First-principles data

SnGe [Pmm2], (100) surface, 11.0 Å film, hydrogen-capped | DFT-PBEsol | valence band maximum below the vacuum level 4.33 eV
MgSiN2 [R3m], (11-20) facet, 6.2 Å film | HSE06@PBE | valence band maximum below the vacuum level 5.89 eV
Mg2CdO3 [I4/mmm], (110) facet, 4.4 Å film | PBE0@PBE | valence band maximum below the vacuum level 6.09 eV
R8 Si, (10-11) facet, 19.8 Å film, hydrogen-capped | DFT-PBE | valence band maximum below the vacuum level 4.13 eV
orthorhombic Ag2SO4 [Fddd], (010) facet, 5.7 Å film | DFT-r2SCAN | valence band maximum below the vacuum level 6.59 eV
Al2O3 [R3m], (11-20) facet, 7.6 Å film | DFT (LDA) | valence band maximum below the vacuum level 7.05 eV
beta-Y2Si2O7 [C2/m], (110) facet, 5.4 Å film | DFT-PBE | valence band maximum below the vacuum level 6.11 eV
GeSb2S2Te2 [R3m], sheet, 1 layer | DFT (LDA) (remark: doubtful) | valence band maximum below the vacuum level 6.29 eV
tetragonal GeO2, (100) facet, 11.1 Å film | DFT-PBEsol | valence band maximum below the vacuum level 8.35 eV
ordered Cd0.5Hg0.5S0.5Se0.5 [P3m1], (11-20) facet, 6.5 Å film | DFT-PBE | valence band maximum below the vacuum level 5.79 eV
AuBr, two-dimensional (2D) nanosheet | PBEsol+D3(BJ) | valence band maximum below the vacuum level 5.21 eV
Sb4Se3Te3 [C2/m], (010) surface, 8.3 Å film | DFT-PBE | valence band maximum below the vacuum level 4.76 eV
ZnCd3Se4 [I-42m], sheet, 1 layer | HSE06@PBE | valence band maximum below the vacuum level 6.67 eV
ordered Mg0.25Zn0.75S0.75Se0.25 [Cm], (010) facet, 3.9 Å film | PBE+D3 | valence band maximum below the vacuum level 6.37 eV
BN [P-6m2], sheet, 1 layer | DFT-HSE06 | valence band maximum below the vacuum level 6.58 eV
ordered Sb2Se1.5S1.5, two-dimensional (2D) nanosheet | HSE06@PBE | valence band maximum below the vacuum level 5.60 eV